reaction Ir(C2H4)2(Cp)* → Ir(C2H4)2* + (Cp)* on Ir(111) precovered with 5.6 NH per nm², cell cross-section 1.61 nm^2 by RPBE//rev-vdW-DF2 (remark: counts from the reactant's rearranged layer; the search may have missed a lower arrangement of the layer; a lower path, on which other bonds change too, may exist; the clean surface's value is doubtful; the saddle is mainly another motion than the bond's breaking; it binds differently on the clean surface) => transition-state destabilization relative to the clean surface, both energies referenced to the gas (positive = less stable) 1.54 eV
Mo(C6H6)(CO)3(a) → Mo(CO)3(a) + C6H6(a) on Mo(110) precovered with 9.1 × 10¹⁴ NH/cm², cell cross-section 1.75 nm^2 by rev-vdW-DF2 (remark: this method missed its lab check on clean surfaces' barriers; counts from the reactant's rearranged layer; the top may be too high, as its layer is in a higher form than the reactant's; only an estimate, as no saddle converged; the clean surface's value is doubtful) => transition-state destabilization relative to the clean surface, both energies referenced to the gas (positive = less stable) 2.54 eV
the reaction HCOOH* → HCO* + OH* on Rh(211) precovered with 1.7 (EtCp) per nm², 1.78 nm² cell by optB88-vdW//rev-vdW-DF2 (remark: the same calculation in rev-vdW-DF2 missed its lab check on clean surfaces' barriers; the clean surface's cell may differ in width) => transition-state destabilization relative to the clean surface, both energies referenced to the gas (positive = less stable) -0.10 eV